Compound, Symmetry, Method, Density [g/cm³], Energy above competing phases [meV/atom], Cohesive energy [eV/atom], States at Fermi level [per eV per atom], measured
Ca5As3, No. 193, r2SCAN, 3.34, -22, 3.69, 0.06, "density 3.42 g/cm³ (Mn5Si3 type, X-ray density, X-ray diffraction)"